compound  space group  case  method  remark  result
H interstitial in amorphous In-Al-Zn-O (In:Al:Zn = 3:1:2)  -  mean over sites  HSE06  a learned potential made the glass; probably too shallow; leaves out levels buried in the valence band, so may be too shallow  occupied Kohn–Sham level of H with respect to the conduction-band bottom at charge -1 -1.91 eV
Al3Ru2  No. 139  substitutional silver on the aluminum site (AgAl), the lowest of the inequivalent sites  PBEsol on r2SCAN geometries  not checked against measurements  solution energy of Ag relative to bulk Ag and bulk Al 2.44 eV
HfSSe on HfS2 with the Se plane at the interface (Se-Hf-S upward), AbC BcA stacking  -  sites lettered from the bottom, anions in capitals, strained to a common lattice  rev-vdW-DF2  not checked against measurements; sensitive to the choice of valence shells  stacking energy relative to AbC AbC 27.11 meV per unit cell; vdW gap d_vdW (atomic plane to atomic plane) 3.144 Å
gaseous Rh(acac)(C2H4)2  -  name: (acetylacetonato)bis(ethylene)rhodium  binary-encounter-Bethe (BEB) theory on G0W0 levels//ωB97X-D3(BJ)  not checked against measurements  Maxwellian electron-impact ionization rate coefficient at Te = 2 eV 1.6e-15 m³/s; Maxwellian electron-impact ionization rate coefficient at Te = 3 eV 1e-14 m³/s; Maxwellian electron-impact ionization rate coefficient at Te = 5 eV 5.6e-14 m³/s; Maxwellian electron-impact ionization rate coefficient at Te = 10 eV 2.6e-13 m³/s
fluorine-on-oxygen substitutional defect in amorphous indium-gallium-zinc oxide (In:Ga:Zn molar ratio of 4:2:3)  -  at an O site originally bonded to Zn at 1.94 Å, In at 2.12 Å, In at 2.24 Å, In at 2.28 Å  HSE06  a learned potential made the glass; not checked against measurements; one site in one model  Fermi level, counted upwards from the conduction band minimum, at which the ion takes two electrons and parts into a neutral O vacancy and a distant ion (charge +1) 0.50 eV
V_Si(H)_4 complex in the near-interface region of Si3N4 on Si(001)  -  1.2 Å into the Si from interface 1  HISS  one site in one model; the defect moves or rebonds away from this site; includes a wider rearrangement of the stack; a nearby site is lower; a lower state of another sort isn't counted; its depth differs with its charge; not checked against measurements  Eb relative to 4 free H atoms (positive if bound), at fixed charge q = +2 12.41 eV
amorphous multicomponent oxide with In, Ga and Zn cations in a mole ratio of 1:3:2  -  O atom (neighbours Ga at 1.83 Å (which has 4 O), Zn at 1.97 Å (4 O), In at 2.08 Å (4 O)), defect-free, quenched sample 7, 1 eV broadening, energy scale calibrated to ZnO's measured peak  LAK with a full core hole on r2SCAN geometries  such values missed their lab check; a learned potential made the glass  O K-edge XANES onset energy at σ = 0.25 Mb 532.08 eV; O K-edge XAS centroid (528–548 eV) 538.32 eV; O K-edge NEXAFS peak position (1st of 3) 533.5 eV; O K-edge XAS peak position (peak 2 of 3) 536.6 eV; O K-edge absorption peak energy (3rd of 3 peaks) 545.3 eV
the gas-phase protolysis Hf(N(CH3)2)4 + (CH3)2NNH2 → Hf(CH3N(CH3)NH)(N(CH3)2)3 + HN(CH3)2  -  -  r2SCAN-D4//ωB97X-D3(BJ)  the same calculation in ωB97M-V missed its lab check on transition metals' reaction enthalpies  ΔH of reaction at 298 K -35.2 kJ/mol
bare tetragonal W2N(001), of the β-Mo2N type  -  ordered monolayer of the thiol C18H38S (R-SH → RS* + ½ H2, R = octadecyl)  rev-vdW-DF2  this kind of calculation missed its lab check  preferred areal density based on per-molecule energy (3.64 versus 5.46) 3.64 molecules/nm²
alpha-quartz silica  No. 154  phosphorus-tin pair (PSi–SnSi), net spin 1 μB at charge 0 and 0 μB at charge -1, in a metastable form at charge 0  DD-r2SCAN  one vibration describes it poorly; such barriers missed their lab check, and real ones can be far lower  classical thermal barrier for electron capture from the 1D configuration-coordinate model, starting charge state 0 1.38 eV; Marcus barrier for electron capture in charge state 0 0.43 eV
In-Zn-O in the amorphous phase (In:Zn at. ratio 1:2)  -  O atom (bonded to 1 In and 3 Zn; 2.96 Å from the defect) at an O vacancy with one H 2.6 Å away (charge -1; as H on metal; the missing O was bonded to 2 In and 1 Zn; the metals nearest to the vacant site are Zn at 1.7 Å, In at 1.7 Å, In at 1.9 Å, In at 3.2 Å and Zn at 3.7 Å)  r²SCAN  such values missed their lab check; a learned potential made the glass; metals trap two of the electrons, and in HSE06 such forms are almost never as stable as charge +1  ¹⁷O quadrupole coupling constant (C_Q) -2.70 MHz; electric-field-gradient (EFG) asymmetry η 0.52
Na atom dissolved interstitially in amorphous Ni50Ta50  -  relaxed from the largest voids, mean over sites  r²SCAN  not checked against measurements; a learned potential made the glass  insertion energy relative to bulk Na 3.26 eV; solution energy at the transition state of the lowest-barrier hop (bulk Na reference) 5.03 eV